Calculations on tetrakis(ethylmethylamido)hafnium adsorbed on a full inhibitor layer of acetylacetone (enol) (bound by Hacac → C5H7O2* + ½ H2; 2.5 per nm²), less one molecule per cell, on clean (0001) facet of Ru (slab cell with a surface area of 1.57 nm²) with r2SCAN+rVV10 yield a closest approach of the molecule's H to any surface Ru atom of 2.14 Å, a z(Hf, precursor) − z(top heavy atom, undisturbed layer) of 2.9 Å and a total Bader charge of the adsorbed molecule of 0.10 e.